DFT results

Task: estimate the DFT (r2SCAN) result for BiGaHfO5 [C2/c, No. 15] (remark: has imaginary modes; without LO-TO splitting).
Answer: ω_max(Γ) 801 cm⁻¹

Q: What does DFT (r2SCAN) give for Fe2MnSi [Fm-3m, No. 225] (remark: without LO-TO splitting)?
A: The ω_max(Γ) is 368 cm⁻¹.

Task: estimate the DFT (r2SCAN) result for BaGd2O7Sc2 [P4_2/mnm, No. 136] (remark: without LO-TO splitting).
Answer: ω_max(Γ) 716 cm⁻¹

Task: estimate the DFT (r2SCAN) result for O5TeW [Cc, No. 9] (remark: without LO-TO splitting).
Answer: ω_max(Γ) 997 cm⁻¹